| Formula | System | Method | Mo-Cl bond length in the transition state (breaking bond) [Å] | Magnitude of the imaginary vibrational wavenumber at the saddle point, slab kept rigid [cm-1] | q_Bader(ads) at the TS [e] | ΔE_ZPE‡ for the forward reaction [eV] |
|---|---|---|---|---|---|---|
| reaction MoCp2Cl2* → MoCp2Cl* + Cl* on Mo(110) precovered with 5.7 CH3 per nm² | slab area 1.75 × 10⁻¹⁴ cm² per cell | rev-vdW-DF2 | 3.57 | 38 | -1.66 | 0.00 |